r²SCAN gives the Mössbauer hyperfine parameters of 119Sn in Ca$_3$Pd$_4$Sn$_4$ (space group Immm, no. 71) a mean isomer shift against CaSnO3 or SnO2 of 1.88 mm/s.